Calculated properties

Q: What does HSE06 hybrid DFT give for C on Si's site next to a vacancy of O in α-quartz SiO2 (P3221) (charge -1, spin 1/2, about C1 symmetry, nucleus: Si with 3 O at 1.61 to 1.65 Å and 1 C at 1.87 Å, 1.87 Å from the atom with the most spin) (remark: the isotropic part lacks core polarization)?
A: The isotropic ²⁹Si hyperfine coupling a is 67.0 MHz and the axial ²⁹Si hyperfine coupling b (A∥ = a + 2b) is -5.60 MHz.

Q: What does PBEsol on HSE06 geometries give for a F dopant on a C site next to a N interstitial in 4H-SiC (4H polytype, charge +1, spin 1/2, on the hexagonal site of C, about Cs symmetry, nucleus: Si with 1 N at 1.78 Å and 3 C at 1.86 to 1.87 Å, 1.78 Å from the atom with the most spin) (remark: a lower, rearranged state exists; the isotropic part lacks core polarization)?
A: The isotropic ²⁹Si hyperfine coupling a is 11.0 MHz and the axial ²⁹Si hyperfine coupling b (A∥ = a + 2b) is 0.45 MHz.

Task: estimate the DD-PBE0 on HSE06 geometries result for an Os interstitial in Si (charge +1, spin 1/2, about D2d symmetry, nucleus: Si with 4 Si at 2.35 Å, 5.95 Å from the atom with the most spin, mean of 4 alike) (remark: sensitive to the k-mesh; the isotropic part lacks core polarization).
Answer: isotropic ²⁹Si hyperfine coupling a -7.99 MHz and axial ²⁹Si hyperfine coupling b (A∥ = a + 2b) -0.90 MHz

Task: estimate the DD-PBE0 on HSE06 geometries result for a Ta interstitial in beta-Si3N4 (charge 0, spin 1/2, about S6 symmetry, nucleus: Si with 4 N at 1.73 to 1.75 Å, 3.48 Å from the atom with the most spin, mean of 6 alike) (remark: the isotropic part lacks core polarization).
Answer: isotropic ²⁹Si hyperfine coupling a -0.62 MHz and axial ²⁹Si hyperfine coupling b (A∥ = a + 2b) -0.35 MHz